r²SCAN gives Ga4 Ge3 Ni3 [Im-3m] a calculated energy gap of 0.00 eV.

r²SCAN gives Ag1 F6 Rb2 [I4/mmm] a reaction energy for F2 evolution of 1.77 eV per molecule and a mass of F2 liberated in step 1 per unit mass of starting material of 4.8 %.

GGA-PBE predicts that Cl5 Co1 Cs3 [I4/mcm] has a magnetization M of 0.33 μ_B/atom.

r²SCAN gives Ge1 O2 [P-3m1] a ΔEf of -1.65 eV atom⁻¹. Experiment gives Ge1 O2 (phase not stated) a formation enthalpy of -580 kJ/mol (298 K).